Simulation summary

formula, symmetry, functional, formation enthalpy [eV atom⁻¹]
ZrVF6, R-3, r²SCAN+U, -3.66
TmPtIn, P-62m, r²SCAN, -1.14